DFT results

## beta-Ga2O3 in C2/m, K on Ga's site, charge -1, spin 1/2, on the Ga site with 6 O at a mean 2.00 Å, about C1 symmetry, nucleus: K with 7 O at 2.29 to 2.99 Å, part of the defect, 2.35 Å from the atom with the most spin
r2SCAN on HSE06 geometries results
remark: this charge is never the stable one; the isotropic part lacks core polarization
³⁹K isotropic hyperfine coupling constant A$_{iso}$: 6.14 MHz
b for ³⁹K (A∥ = a + 2b): 5.20 MHz